Compound, System, Functional, Remark, Result
amorphous In-Ga oxide (In:Ga = 1:5), "O atom (bonded to 1 In and 2 Ga; 1.76 Å from the defect) at interstitial H (charge +1; as a hydroxyl; nearest metals Ga at 2.3 Å, Ga at 2.5 Å, Ga at 2.7 Å, In at 2.9 Å and In at 3.1 Å)", LAK on r²SCAN geometries, such values missed their lab check; a learned potential made the glass, quadrupole coupling C_Q of ¹⁷O 3.90 MHz
amorphous In-Ga mixed oxide with a molar In-to-Ga ratio of 1:1, "O atom (neighbours Ga at 1.82 Å (which has 4 O), Ga at 1.84 Å (4 O), In at 2.24 Å (6 O); 1.98 Å from the defect) at an O vacancy (charge +2; the missing O was bonded to 1 In and 2 Ga; nearest metals Ga at 2.2 Å, Ga at 2.3 Å, In at 2.5 Å, Ga at 2.8 Å and Ga at 3.6 Å)", HSE06 on r²SCAN geometries, "such values missed their lab check; a learned potential made the glass; the sign means little, as η is near 1", quadrupole coupling C_Q of ¹⁷O 4.88 MHz; field-gradient asymmetry η 0.97
"amorphous mixed oxide of indium, gallium and zinc in the atomic proportions 3:2:1", "O atom (bonded to 4 In; 3.46 Å from the defect) at interstitial H (charge +1; as a hydroxyl; nearest metals In at 2.6 Å, In at 2.7 Å, In at 2.7 Å, Ga at 2.8 Å and In at 3.0 Å)", r²SCAN, such values missed their lab check; a learned potential made the glass, quadrupole coupling C_Q of ¹⁷O 2.88 MHz; field-gradient asymmetry η 0.15
amorphous Ga-Zn mixed oxide with a molar Ga-to-Zn ratio of 1:5, "O atom (bonded to 4 Zn at 1.95 to 2.09 Å), quenched, defect-free, sample ID 3", LAK on r²SCAN geometries, such values missed their lab check; a learned potential made the glass, quadrupole coupling C_Q of ¹⁷O 2.81 MHz
amorphous In-Ga-Zn oxide (In:Ga:Zn = 1:1:2), "O atom (bonded to 2 Ga and 1 Zn; 2.86 Å from the defect) at interstitial H (charge -1; as H on metal; nearest metals Ga at 1.7 Å, Zn at 1.8 Å, Zn at 2.3 Å, Ga at 2.4 Å and Ga at 3.5 Å)", HSE06 on r²SCAN geometries, such values missed their lab check; a learned potential made the glass; usually not the lowest form at this charge, quadrupole coupling C_Q of ¹⁷O 5.57 MHz
amorphous Ga-Zn mixed oxide with a molar Ga-to-Zn ratio of 2:1, "O atom (bonded to 3 Ga and 1 Zn at 1.94 to 2.09 Å), quenched, defect-free, sample ID 6", LAK on r²SCAN geometries, "such values missed their lab check; a learned potential made the glass; the sign means little, as η is near 1", quadrupole coupling C_Q of ¹⁷O 2.77 MHz
amorphous Ga-Zn mixed oxide with a molar Ga-to-Zn ratio of 1:2, "O atom (bonded to 4 Zn at 1.94 to 2.04 Å), quenched, defect-free, sample ID 5", r²SCAN with semicore states, such values missed their lab check; a learned potential made the glass, quadrupole coupling C_Q of ¹⁷O 4.66 MHz
amorphous In-Ga-Zn oxide (In:Ga:Zn = 2:1:3), "O atom (bonded to 2 In and 2 Zn; 3.56 Å from the defect) at interstitial H (charge -1; as a hydroxyl; nearest metals Zn at 2.4 Å, Zn at 2.5 Å, Ga at 2.5 Å, In at 2.8 Å and Ga at 3.0 Å)", LAK on r²SCAN geometries, "such values missed their lab check; a learned potential made the glass; metals trap two of the electrons, and in HSE06 such forms are almost never as stable as charge +1; includes a lasting rearrangement of the glass", quadrupole coupling C_Q of ¹⁷O -2.87 MHz